## amorphous In-Ga-Zn oxide (In:Ga:Zn = 2:3:1), O atom (bonded to 2 In and 1 Ga; 3.16 Å from the defect) (the higher in shift of 2 such) at interstitial H (charge +1; as a hydroxyl; nearest metals In at 2.7 Å, In at 2.8 Å, In at 2.9 Å, In at 2.9 Å and In at 3.0 Å)
r2SCAN results
remark: not checked against measurements; a learned potential made the glass; without the cell's charged background, about 0.2 eV higher per unit of positive charge; with the core hole its sign may differ
initial-state chemical shift of the O 1s binding energy from its mean in the defect-free film: 0.15 eV
initial-state chemical shift of the O 1s XPS binding energy from the same atom's defect-free value: 0.12 eV

## amorphous In-Ga-Zn oxide (In:Ga:Zn = 3:1:1), In atom (bonded to 7 O at 2.06 to 2.44 Å), defect-free, quenched sample 1
r2SCAN with semicore states results
remark: such values missed their lab check, which had only other elements; a learned potential made the glass
quadrupole coupling constant C_Q of ¹¹⁵In: -358 MHz

## In0.5Al0.5As coherently grown on (001)-oriented In0.5Ga0.5As, As atom (bonded to 2 Ga at 2.49 Å and 2 In at 2.62 Å; 9.5 Å into the In0.5Ga0.5As from the interface) in a stack
HSE06 ΔSCF results
remark: atoms' shifts narrowly missed their lab check; one small model of the interface; the alloy is an ordered stand-in
core-level shift (CLS) of As 3d from its mean binding energy at interior sites of the In0.5Ga0.5As: 0.00 eV

## the aqueous cleavage of the Si-C bond of Si(OSiH3)(OH)2-CH3 (a cluster model of a low-k organosilicate) by OH⁻, 3 further explicit waters, etchant at 1 mol/L, associative path
ωB97M-V/C-PCM//B3LYP-D4 results
remark: this method missed its lab check; B3LYP-D4 and ωB97M-V disagree, so the saddle may be misplaced
activation free energy at 25 °C (largest rise from the reactants or any earlier minimum): 127.4 kJ mol⁻¹
common logarithm of the transition-state theory (TST) rate per bond per second in 1 molar etchant at 25 °C: -9.5

## F_O in amorphous In-Ga-Zn-O (In:Ga:Zn = 5:1:6), site average
HSE06 results
remark: a learned potential made the glass; not checked against measurements; the sites that gave a value needn't be typical
O vacancy filling energy relative to ½F2 (q = +2 empty, q = +1 filled, EF at the CBM, negative if exothermic): -4.17 eV

## β-Si3N4, interstitial H atom paired with the N vacancy (H_i–V_N), charge -3, spin 1/2, on the N site with 3 Si at a mean 1.74 Å, about Cs symmetry, nucleus: Si with 3 N at 1.83 Å and 1 Si at 2.38 Å, 2.38 Å from the atom with the most spin, mean of 2 alike
DD-PBE0 on HSE06 geometries results
remark: the isotropic part lacks core polarization
Si-29 contact hyperfine constant: -73.7 MHz
anisotropic HF interaction constant b for ²⁹Si (defined by A∥ = a + 2b): -19.7 MHz

## the aqueous cleavage of the Sc-N bond of Sc(OH)2(H2O)-NHSc(OH)2(H2O) (a cluster model of ScN) by HCl, 3 further explicit waters, etchant at 1 mol/L, its parts already together, a path on which the metal first binds the new group
ωB97M-V/SMD//B3LYP-D4 results
remark: this method missed its lab check; includes the metal's uptake of water; the metal may hold too few waters; forms with a further bridge, which can be much lower, were left out
complexation free energy at 25 °C (reactant complex minus separated reactants): -127.2 kJ mol⁻¹
Gibbs free energy change at 25 °C from the separated reactants to transition state 1 (Sc-Cl bond-forming step): -79.2 kJ mol⁻¹
Gibbs free energy of the intermediate (bond intact, new non-water ligand on the metal) relative to the separated reactants at 25 °C: -125.3 kJ mol⁻¹
Gibbs energy of the Sc–N cleavage/H-transfer transition state TS2 at 25 °C relative to the reactants at infinite separation: -61.1 kJ mol⁻¹
relative Gibbs energy of the post-reaction complex (25 °C, separated reactants as zero): -153.1 kJ mol⁻¹

## the aqueous cleavage of the P-O bond of [PH(O)2-OPH(O)2]²⁻ by water, 3 further explicit waters, in pure water, associative path
DLPNO-CCSD(T)/CBS//B3LYP-D4 plus ωB97M-V/SMD solvation results
remark: this method missed its lab check; continuum solvation is poor at so high a charge
activation free energy at 25 °C (largest rise from the reactants or any earlier minimum): 134.4 kJ mol⁻¹
log10 of the reaction rate per bond in 1/s from the Eyring equation for pure water at 25 °C: -10.7

## gaseous 1-dimethylamino-2-propanol (Hdmap), C atom (bonded to H, O and 2 C), free molecule
r2SCAN+rVV10 results
d_C-H: 1.10 Å
d_C-O: 1.42 Å
shortest C-C bond distance: 1.51 Å
maximum bond distance r_max(C–C): 1.52 Å

## low-cristobalite SiO2 (101) facet terminated by single silanols at 4.9/nm², O atom (in C3H9O3Si; bonded to C and O; accepting an H bond from O) of the adsorbed product of the step O-SiMe3* + O3 → O-SiMe2(CH2-OOOH)* (earlier: SiMe3(NMe2) binds at O-H and loses NMe2 as HNMe2), coverage = 0.61/nm2
r2SCAN ΔSCF on r2SCAN+rVV10 geometries results
remark: not checked against measurements; the product may have lower forms
ΔBE(O 1s) vs. O bonded to O in O3(g): -2.23 eV
initial-state part of the O 1s XPS chemical shift relative to oxygen bonded to one neighboring oxygen in O3 vapor: -0.66 eV
ΔBE_final-state(O 1s) relative to O bonded to O in O3(g): -1.57 eV

## monoclinic Ga2O3, Cr replacing Ga (Cr_Ga), at the Ga site with 6 O neighbors (average distance 2.00 Å), spin moment 2 μB in the +1 charge state and 3 μB in the 0 charge state
HISS results
remark: such values missed their lab check
E_rel (q = +1, from the q = 0 geometry): 1.02 eV
S (q = +1, from the q = 0 geometry): 17
ħΩ (charge +1, +1/0 configuration coordinate): 54 meV
E_rel (q = 0, from the q = +1 geometry): 1.12 eV
S (q = 0, from the q = +1 geometry): 19
ħΩ (charge 0, +1/0 configuration coordinate): 53 meV

## bare W(110), reaction HfCl4 → HfCl4* (between the inhibitors) at a full inhibitor layer of butyl(dimethylamino)dimethylsilane (bound by SiMe2(nBu)(NMe2) → SiC8H20N* + ½ H2; 2.0 per nm²), less one molecule per cell,, 1.48 nm² cell, gas at 10 Pa
transition-state theory on r2SCAN+rVV10 results
remark: not checked against measurements; from a constrained structure, not a true saddle; the top may be a constrained point on the way into the layer; with estimated vibrations
Arrhenius activation energy of the surface reaction starting from the adsorbed state at 250 °C: 0.08 eV
log10 of the attempt frequency for reaction from the adsorbed state in s⁻¹ at 250 °C: 12.1
log10[k(250 °C)/s⁻¹] for the adsorbed precursor state reacting: 11.3
log10 of the backward rate constant (s⁻¹) at 250 °C: -9.3
decadic logarithm of the reaction probability per incident molecule at 250 °C: -0.7

## a free-standing (001) film of 3 cation layers cut from α-PbO2-type (Pbcn) GeO2, indexed on a 4.3 × 5.3 × 4.8 Å cell, bare
r2SCAN on r2SCAN+rVV10 geometries results
remark: not checked against measurements
energy of the parent bulk crystal relative to bulk rutile (P42/mnm): 108.8 meV per cation

## Ni3Ti-type HfPt3, geometry optimized at the r²SCAN level
r2SCAN + Boltzmann transport with a constant relaxation time results
remark: this method missed its lab check on Hall coefficients for a constant mean free path; a component's sign depends on the scattering that is assumed
normal Hall coefficient at 295 K (low field along a, negative for n-type conduction): 23.4 ×10⁻¹⁰ m³/C
weak-field ordinary Hall constant at 295 K for a c-axis field (positive if hole-like): 89.5 ×10⁻¹⁰ m³/C
ordinary Hall effect (OHE) coefficient averaged over orientations at 295 K (weak field, negative for electrons): 45.4 ×10⁻¹⁰ m³/C

## Mo_2 cluster on monolayer MoS2, lowest-energy structure lying parallel to the surface
r2SCAN+rVV10 results
smallest Mo-Mo separation within the cluster: 2.03 Å
shortest distance to a surface S atom: 2.54 Å
Bader net charge on the supported cluster (positive = electron-deficient): 0.68 e
μ_spin(cluster), Hirshfeld: 0.2 μB
adhesion energy of the cluster to the support, without cluster relaxation energy (positive = attractive): 1.54 eV

## the gas-phase dissociative electron attachment e⁻ + HSO2 → S(O)H + O⁻
PBE0-D3(BJ)//ωB97X-D3(BJ) results
remark: not checked against measurements
thermochemical onset at 0 K: 2.44 eV